DFT results

When the reaction CoCp2 → C10H9Co* + H* (by C-H scission; CoCp2 = bis(cyclopentadienyl)cobalt) at a full inhibitor layer of acetylacetone (enol) (bound by Hacac → C5H7O2* + ½ H2; 2.7 per nm²), less one molecule per cell, on clean Co(0001) (supercell area 1.47 nm², p_gas = 10 Pa) is calculated with transition-state theory on optB88-vdW//r2SCAN+rVV10 (remark: not checked against measurements; its electronic state is in doubt; with estimated vibrations), the Arrhenius activation energy E_a with the adsorbed state as initial state, T = 250 °C is 0.57 eV, the log10(k/s⁻¹) from the adsorbed state at 250 °C is 7.6, the log10(k_rev/s⁻¹) at 250 °C is 5.8 and the log10 γ (γ = reaction probability per collision) at 250 °C is 0.0. We ran HSE06 on r2SCAN geometries on an O atom (bonded to 1 In and 3 Zn; 3.24 Å from the defect) at interstitial H (charge -1; as a hydroxyl; nearest metals Zn at 2.2 Å, Zn at 2.4 Å, In at 2.6 Å, In at 2.6 Å and In at 2.7 Å) in amorphous InZnO_x (In/Zn = 1/1) (remark: such values missed their lab check; a learned potential made the glass; metals trap two of the electrons, and in HSE06 such forms are almost never as stable as charge +1; includes a lasting rearrangement of the glass) and found that its C_Q(¹⁷O) is 2.47 MHz. When Ta at the coincidence interface of Ru(0001) with Al-terminated α-Al2O3(0001) (one solute atom per 0.76 nm², matched at 3:1 surface cells, rotated by 30°, Al2O3 strained by -1.6% and -1.6%) is calculated with DFT-r2SCAN (remark: this method missed its lab check; an idealized interface, with no sites tried inside the Al2O3; the cell's two interfaces act on each other across the thin layer; a lower structure may exist; a lower, rearranged form isn't counted), the Rice-Wang embrittlement energy per solute atom, signed negative for embrittlers and positive for cohesion enhancers, solute ending up on the Ru fracture surface is 0.05 eV and the work of separation with solute minus that without, per area (solute on the Ru side of the fracture) is 0.01 J/m^2. We ran DD-PBE0 on O interstitial in amorphous Ga₂O₃ (site that forms a peroxide in charge state 0, with O–Ga bond lengths of 1.93 and 1.96 Å for one O and 2.03 and 2.12 Å for the other, E_F at the CBM, referenced to ½O₂) (remark: a learned potential made the glass; not checked against measurements, and a related check on crystals missed; a single hole may be bound too weakly; one site in one model; a lower form of another sort isn't counted) and found that its defect formation energy E^f[X^q] for q = -1 is -0.48 eV. We ran DFT-r2SCAN on an O atom (bonded to 2 In and 2 Zn; 2.88 Å from the defect) at interstitial H (charge -1; as a hydroxyl; nearest metals Zn at 2.5 Å, In at 2.7 Å, Zn at 2.7 Å, In at 3.0 Å and Ga at 3.1 Å) in amorphous phase of In-Ga-Zn-O with 2:2:1 cation stoichiometry (remark: not checked against measurements; a learned potential made the glass; metals trap two of the electrons, and in HSE06 such forms are almost never as stable as charge +1; without the cell's charged background, about 0.2 eV higher per unit of positive charge; with the core hole its sign may differ) and found that its initial-state O 1s core-level binding energy shift relative to the O average in the defect-free film is -0.09 eV and its O 1s binding energy shift in the initial-state approximation, relative to the same atom without the defect is 0.04 eV. We ran binary-encounter-Bethe (BEB) theory on Hartree-Fock orbitals with an ωB97M-V threshold on gaseous GeBrI2 (name: bromodiiodogermyl radical) (remark: not checked against measurements) and found that its electron-impact total ionization cross section (TICS) at 10 eV is 0.209 Å², its electron-impact total ionization cross section (TICS) at 12 eV is 1.44 Å², its electron-impact total ionization cross section (TICS) at 15 eV is 4.73 Å², its electron-impact total ionization cross section (TICS) at 20 eV is 9.31 Å², its electron-impact total ionization cross section (TICS) at 30 eV is 14.3 Å² and its electron-impact total ionization cross section (TICS) at 50 eV is 17.2 Å². When interstitial H near the interface of pseudomorphic Al0.25Ga0.75N on GaN(0001) (2.5 Å into the Al0.25Ga0.75N from interface 1, the Ga face, (0001), of GaN against Al0.25Ga0.75N, bonded to 1 N at charge +1, bonded to 3 Ga at charge -1) is calculated with DFT-HSE06 (remark: one site in one model; this method missed its lab check; includes rebonding), the offset ΔQ of the potential energy minima in the configuration coordinate diagram, +1/-1 is 7.2 amu^½ Å. We ran ωB97M-V//ωB97X-D3(BJ) on the gas-phase dissociation ZnCl(dmae)⁻ → Zn(dmae) + Cl⁻ (dmae: 2-dimethylaminoethoxo) (remark: not checked against measurements) and found that its energy change on dissociation at 0 K is 1.34 eV.